Tetrakis(dimethylamido)hafnium adsorbed on chlorinated monoclinic HfO2(-111), with 2.3 terminal Cl and 6.9 bridging Cl per nm² (1.31 nm² cell, gas at 10 Pa) was studied in transition-state theory on HSE06-D3(BJ)//r²SCAN+rVV10 (remark: not checked against measurements; includes the strain of a crowded layer), where its log₁₀ of the equilibrium fractional surface coverage of the undissociated molecule at 250 °C, reactions excluded equals -7.4.

Within transition-state theory on rev-vdW-DF2//r²SCAN+rVV10, dimethylbis(methylcyclopentadienyl)hafnium adsorbed on a full inhibitor layer of bis(dimethylamino)dimethylsilane (bound by SiMe2(NMe2)2 → SiC4H12N* + C2H6N*; 1.3 per nm²) on clean tungsten (110) surface (1.48 nm² cell, gas at 10 Pa) (remark: not checked against measurements; with estimated vibrations) is found to have a log₁₀ of the equilibrium fractional surface coverage of the undissociated molecule at 250 °C, reactions excluded of -9.8.